Calculated properties

At the r²SCAN+rVV10 level, low-quartz SiO2(0001), initially bare with surface Si-O-Si linkages, after 4.9 O per square nanometer are each substituted with 2 Cl (1.44 nm² cell) (remark: a rebuilt layer, which a real surface needn't reach; from a provisional projection) shows a bond-averaged Cl-Si ICOHP for added Cl atoms with Si coordination number 1 of -8.19 eV and a ⟨ICOBI⟩(Cl–Si), added Cl, CN_Si = 1 of 0.92.